DFT results

1. P at the Σ13 symmetric tilt grain boundary of fcc Cu with boundary plane (510) and tilt axis [001], one impurity atom per 0.98 nm²: r²SCAN (remark: only its sign was checked against measurements) Rice-Wang embrittlement energy per solute atom, signed negative for embrittlers and positive for cohesion enhancers, solute not redistributed after cleavage -0.77 eV, W_sep(segregated) − W_sep(clean), as-cleaved solute position -0.13 J m⁻²
2. Ag at the coincidence interface of Cu(111) with two sheets of 2H-MoS2, A = 1.04 nm² per solute, coincidence lattice of 19:12 surface meshes, azimuthal rotation 6.6°, MoS2 strained by -0.2% and -0.2%: RPBE+D4 (remark: the same calculation in r2SCAN missed its lab check; an idealized interface, with no sites tried inside the MoS2; includes a transfer of charge that parted faces wouldn't have) change in Griffith work of interfacial separation per solute atom (Rice-Wang, negative if embrittling), solute on the MoS2 fracture surface 1.73 eV
3. O substituting for N at the Σ13 (510)[001] symmetric tilt grain boundary in rock-salt TiN, one impurity atom per 0.91 nm²: RPBE (remark: not checked against measurements) Rice-Wang change in work of separation per solute atom, solute at its most stable site on either fracture surface (negative if embrittling) -0.32 eV
4. Cu-segregated W(001)/TiN(001) coincidence interface, A = 0.80 nm² per solute, coincidence lattice of 8:9 surface meshes, azimuthal rotation 45°, TiN strained by -0.2% and -0.2%: r²SCAN (remark: this method missed its lab check; an idealized interface, with no sites tried inside the TiN) change in Griffith work of interfacial separation per solute atom (Rice-Wang, negative if embrittling), solute on the TiN fracture surface 3.15 eV, change in ideal work of separation per unit area on solute segregation, solute remaining on the TiN surface 0.63 J m⁻²
5. Mg substituting on the Al site at the (211) twin interface in the θ phase CuAl2, one impurity atom per 0.74 nm²: GGA-PBEsol (remark: not checked against measurements) Rice-Wang embrittlement energy per solute atom, signed negative for embrittlers and positive for cohesion enhancers, solute not redistributed after cleavage -0.13 eV
6. Mo at a Co site of the [001] Σ5 (310) symmetric tilt grain boundary in C1 (CaF2-type) CoSi2, one impurity atom per 0.89 nm²: r²SCAN (remark: not checked against measurements; a lower, rearranged form isn't counted; the host has moments that may be an artifact; the fracture surfaces are metastable) Rice-Wang change in work of separation per solute atom, solute at its most stable site on either fracture surface (negative if embrittling) -0.36 eV, Δ(2γ_int), solute at its most stable site on either fracture surface -0.06 J m⁻², free-surface segregation energy from its most stable form, off the lattice sites beside an empty Co site, in bulk CoSi2 (negative if bound) (solute at its most stable site on either fracture surface) -2.50 eV
7. interfacial Mo at coincident Ir(111)/w-AlN(000-1) (N-terminated), A = 0.77 nm² per solute, coincidence lattice of 4:3 surface meshes, azimuthal rotation 30°, AlN strained by 1% and 1%: RPBE (remark: the same calculation in r2SCAN missed its lab check; an idealized interface, with no sites tried inside the AlN; the fracture surfaces are metastable; includes a transfer of charge that parted faces wouldn't have) change in Griffith work of interfacial separation per solute atom (Rice-Wang, negative if embrittling), solute on the AlN fracture surface -0.83 eV
8. zinc at the coincidence-lattice interface of rhodium (111) with the tantalum-terminated (0001) face of WC-type TaN, A = 1.00 nm² per solute, coincidence lattice of 16:13 surface meshes, azimuthal rotation 13.9°, TaN strained by 1.5% and 1.5%: RPBE (remark: the same calculation in r2SCAN missed its lab check; an idealized interface, with no sites tried inside the TaN; the conductor would break within itself first) change in Griffith work of interfacial separation per solute atom (Rice-Wang, negative if embrittling), solute on the TaN fracture surface -0.15 eV
9. silicon solute at the Σ3[1-10](111) symmetrical tilt grain boundary in body-centered cubic tantalum, one impurity atom per 0.76 nm²: RPBE (remark: only its sign in r2SCAN was checked against measurements) Rice-Wang embrittlement energy per solute atom, signed negative for embrittlers and positive for cohesion enhancers, solute not redistributed after cleavage 0.26 eV
10. Y at the (10-12)[1-210] symmetric tilt grain boundary in hcp Ru, one solute atom per 0.69 nm²: GGA-PBEsol (remark: only its sign in r2SCAN was checked against measurements) Rice-Wang embrittlement energy per solute atom, signed negative for embrittlers and positive for cohesion enhancers, solute not redistributed after cleavage -1.01 eV
11. Al-site Zr at the [1-10] symmetric tilt Σ3 (112) grain boundary in CsCl-type RhAl, one impurity atom per 0.87 nm²: r²SCAN (remark: not checked against measurements) Rice-Wang change in work of separation per solute atom, solute at its most stable site on either fracture surface (negative if embrittling) -0.16 eV, Δ(2γ_int), solute at its most stable site on either fracture surface -0.03 J m⁻², solute segregation energy to the free surface of RhAl, substitutional bulk reference, most favourable site on either fracture surface (negative favours segregation) -0.82 eV
12. Ta at the coincidence interface of Cu(111) with Ta-terminated trigonal Ta2N(0001), A = 0.72 nm² per solute, coincidence lattice of 13:9 surface meshes, azimuthal rotation 13.9°, Ta2N strained by -1.2% and -1.2%: r²SCAN (remark: this method missed its lab check; an idealized interface, with no sites tried inside the Ta2N; the conductor would break within itself first) change in Griffith work of interfacial separation per solute atom (Rice-Wang, negative if embrittling), solute on the Ta2N fracture surface 0.97 eV, change in ideal work of separation per unit area on solute segregation, solute remaining on the Ta2N surface 0.22 J m⁻²
13. interstitial F at the coincidence interface of Si-terminated NiSi2(111) with O-terminated α-quartz SiO2(0001), A = 0.88 nm² per solute, coincidence lattice of 7:4 surface meshes, azimuthal rotation 19.1°, SiO2 strained by 2.4% and 2.4%: r²SCAN (remark: this method missed its lab check; an idealized interface, with no sites tried inside the SiO2; the partner has distorted; the conductor would break within itself first; the bare oxygen-rich face may have a lower form) change in Griffith work of interfacial separation per solute atom (Rice-Wang, negative if embrittling), solute on the NiSi2 fracture surface -0.03 eV, change in ideal work of separation per unit area on solute segregation, solute remaining on the NiSi2 surface -0.01 J m⁻²
14. titanium on W sites in the tetragonal WSi2(110) / N-terminated TiN(111) coincidence interface, A = 0.71 nm² per solute, coincidence lattice of 4:9 surface meshes, azimuthal rotation 0.2°, TiN strained by 1.2% and 0.4%: RPBE (remark: the same calculation in r2SCAN missed its lab check; an idealized interface, with no sites tried inside the TiN; the fracture surfaces are metastable) change in Griffith work of interfacial separation per solute atom (Rice-Wang, negative if embrittling), solute on the WSi2 fracture surface 0.84 eV
15. As impurity at the coincidence interface of (111)-oriented Cu and (0001)-oriented Ru, interfacial solute density of one atom per 0.72 nm², 13:12 surface cells in coincidence at 16.1°, ruthenium layer strained by -2.7% and -2.7%: r²SCAN (remark: this method missed its lab check; an idealized interface, with no sites tried inside the Ru; the conductor would break within itself first) Rice-Wang strengthening energy per solute atom (positive = strengthening, negative = embrittling), solute remaining on the Cu surface -0.88 eV, change in work of separation per unit area (solute on the Cu fracture surface) -0.20 J m⁻²
16. Ge segregated at the Σ5 (210)[001] symmetric tilt grain boundary in fcc Rh, one impurity atom per 0.81 nm²: RPBE (remark: only its sign in r2SCAN was checked against measurements) Rice-Wang embrittlement energy per solute atom, signed negative for embrittlers and positive for cohesion enhancers, solute not redistributed after cleavage -0.71 eV
17. Cr at the Cu(111)/TiN(111) coincidence interface with N-terminated TiN, A = 0.66 nm² per solute, coincidence lattice of 4:3 surface meshes, azimuthal rotation 30°, TiN strained by -2.4% and -2.4%: RPBE (remark: the same calculation in r2SCAN missed its lab check; an idealized interface, with no sites tried inside the TiN; the two sides sheared, so it depends on the coverage) change in Griffith work of interfacial separation per solute atom (Rice-Wang, negative if embrittling), solute on the TiN fracture surface -0.41 eV
18. Ti substituting for Sc at the coincidence interface of Al3Sc(111) with Ti-terminated TiN(111), A = 0.87 nm² per solute, coincidence lattice of 1:4 surface meshes, azimuthal rotation 0°, TiN strained by -3.4% and -3.4%: r²SCAN (remark: this method missed its lab check; an idealized interface, with no sites tried inside the TiN; the conductor would break within itself first) change in Griffith work of interfacial separation per solute atom (Rice-Wang, negative if embrittling), solute on the Al3Sc fracture surface 0.07 eV, change in ideal work of separation per unit area on solute segregation, solute remaining on the Al3Sc surface 0.01 J m⁻²
19. interstitial F at the coincidence interface of Al-terminated θ-CuAl2(001) with Ti(0001), interfacial solute density of one atom per 1.08 nm², 3:15 surface cells in coincidence at 15°, titanium layer strained by 0.1% and -3.6%: RPBE (remark: the same calculation in r2SCAN missed its lab check; an idealized interface, with no sites tried inside the Ti; the partner has distorted; may depend strongly on the coverage; the interface was relaxed in a higher electronic state; the conductor would break within itself first; the fracture surfaces are metastable) change in Griffith work of interfacial separation per solute atom (Rice-Wang, negative if embrittling), solute on the CuAl2 fracture surface -1.09 eV
20. Ni at the coincidence interface of Ir(111) with Si-terminated 3C-SiC(111), one solute atom per 0.77 nm², matched at 4:3 surface cells, rotated by 30°, SiC strained by 1.9% and 1.9%: RPBE (remark: the same calculation in r2SCAN missed its lab check; an idealized interface, with no sites tried inside the SiC; the conductor would break within itself first; includes a transfer of charge that parted faces wouldn't have) change in Griffith work of interfacial separation per solute atom (Rice-Wang, negative if embrittling), solute on the SiC fracture surface 0.22 eV
21. Cu substituting for Si at the coincidence interface of B20 CoSi(001) with Ta-terminated WC-type TaN(0001), A = 1.54 nm² per solute, coincidence lattice of 8:21 surface meshes, azimuthal rotation 0°, TaN strained by -0.5% and -1.5%: r²SCAN (remark: this method missed its lab check; an idealized interface, with no sites tried inside the TaN; r2SCAN probably overstates its magnetism; the host has moments that may be an artifact; the interface was relaxed in a higher electronic state; the conductor would break within itself first) change in Griffith work of interfacial separation per solute atom (Rice-Wang, negative if embrittling), solute on the CoSi fracture surface 0.54 eV, change in ideal work of separation per unit area on solute segregation, solute remaining on the CoSi surface 0.06 J m⁻²
22. Be at the Cu(111)/bcc Ta(110) coincidence interface, interfacial solute density of one atom per 0.78 nm², 14:10 surface cells in coincidence at 10.2°, tantalum layer strained by 3.1% and -2.7%: GGA-PBEsol (remark: the same calculation in r2SCAN missed its lab check; an idealized interface, with no sites tried inside the Ta; the conductor would break within itself first) Rice-Wang strengthening energy per solute atom (positive = strengthening, negative = embrittling), solute remaining on the Cu surface 0.25 eV
23. B at a Si site of the coincidence interface joining the (110) face of tetragonal MoSi2 to the (110) face of bcc Ta, interfacial solute density of one atom per 1.06 nm², 3:7 surface cells in coincidence at 24.7°, tantalum layer strained by 1.4% and -3.1%: r²SCAN (remark: this method missed its lab check; an idealized interface, with no sites tried inside the Ta; the conductor would break within itself first) Rice-Wang strengthening energy per solute atom (positive = strengthening, negative = embrittling), solute remaining on the Ta surface -0.50 eV, change in work of separation per unit area (solute on the Ta fracture surface) -0.08 J m⁻²
24. atom of nickel in place of silicon at the coherent boundary between the (001) face of C54 TiSi2 and the O-terminated (0001) face of α-quartz SiO2, one solute atom per 0.59 nm², matched at 1:1 surface cells, rotated by 0.1°, SiO2 strained by -2.9% and -3.4%, with a the shortest axis and c the longest: r²SCAN (remark: this method missed its lab check; an idealized interface, with no sites tried inside the SiO2; the host has moments that may be an artifact; the conductor would break within itself first; the fracture surfaces are metastable; the bare oxygen-rich face may have a lower form) change in Griffith work of interfacial separation per solute atom (Rice-Wang, negative if embrittling), solute on the TiSi2 fracture surface -0.19 eV, change in ideal work of separation per unit area on solute segregation, solute remaining on the TiSi2 surface -0.05 J m⁻²
25. substitutional Si replacing Hf at the monoclinic HfO2 (110) twin boundary, q = 0, 1 solute atom per 1.15 nm²: GGA-PBEsol (remark: not checked against measurements; the cut leaves faces that lie above the crystal's plain ones) Rice-Wang change in work of separation per solute atom, solute at its most stable site on either fracture surface (negative if embrittling) -0.88 eV
26. titanium at the coincidence-lattice interface of iridium (111) with the nitrogen-terminated (0001) face of WC-type TaN, A = 1.02 nm² per solute, coincidence lattice of 16:13 surface meshes, azimuthal rotation 13.9°, TaN strained by 2.7% and 2.7%: GGA-PBEsol (remark: the same calculation in r2SCAN missed its lab check; an idealized interface, with no sites tried inside the TaN; the fracture surfaces are metastable) Rice-Wang strengthening energy per solute atom (positive = strengthening, negative = embrittling), solute remaining on the Ir surface 0.27 eV
27. interstitial F at the coincidence interface of Si-terminated NiSi2(111) with Ta-terminated WC-type TaN(0001), one solute atom per 0.88 nm², matched at 7:12 surface cells, rotated by 10.9°, TaN strained by -1% and -1%: GGA-PBEsol (remark: the same calculation in r2SCAN missed its lab check; an idealized interface, with no sites tried inside the TaN; the conductor would break within itself first) change in Griffith work of interfacial separation per solute atom (Rice-Wang, negative if embrittling), solute on the TaN fracture surface -2.74 eV
28. interfacial Pd in the Mo(110)/SiO2(0001) coincidence interface (crystalline SiO2, α-quartz structure, O-terminated), A = 1.19 nm² per solute, coincidence lattice of 17:6 surface meshes, azimuthal rotation 4.7°, SiO2 strained by -0.9% and -4.3%: r²SCAN (remark: this method missed its lab check; an idealized interface, with no sites tried inside the SiO2; the partner has distorted; the conductor would break within itself first; the fracture surfaces are metastable; the bare oxygen-rich face may have a lower form) Rice-Wang strengthening energy per solute atom (positive = strengthening, negative = embrittling), solute remaining on the Mo surface -1.05 eV, change in work of separation per unit area (solute on the Mo fracture surface) -0.14 J m⁻²
29. Co on the Al site at the coincidence interface between NiAl(110) and Si-terminated 3C-SiC(111), A = 1.16 nm² per solute, coincidence lattice of 10:14 surface meshes, azimuthal rotation 10.9°, SiC strained by 1.4% and -0.6%: r²SCAN (remark: this method missed its lab check; an idealized interface, with no sites tried inside the SiC; includes a transfer of charge that parted faces wouldn't have) change in Griffith work of interfacial separation per solute atom (Rice-Wang, negative if embrittling), solute on the SiC fracture surface 1.89 eV, change in ideal work of separation per unit area on solute segregation, solute remaining on the SiC surface 0.26 J m⁻²
30. Pb at the Σ3 (112)[1-10] symmetric tilt grain boundary in bcc Mo, one solute atom per 0.73 nm²: RPBE (remark: only its sign in r2SCAN was checked against measurements) Rice-Wang change in work of separation per solute atom, solute at its most stable site on either fracture surface (negative if embrittling) -3.30 eV
31. Ni at the coincidence interface of Ru(0001) with Si-terminated 3C-SiC(111), one solute atom per 0.76 nm², matched at 4:3 surface cells, rotated by 30°, SiC strained by 1.4% and 1.4%: r²SCAN (remark: this method missed its lab check; an idealized interface, with no sites tried inside the SiC; includes a transfer of charge that parted faces wouldn't have) change in Griffith work of interfacial separation per solute atom (Rice-Wang, negative if embrittling), solute on the SiC fracture surface 0.33 eV, change in ideal work of separation per unit area on solute segregation, solute remaining on the SiC surface 0.07 J m⁻²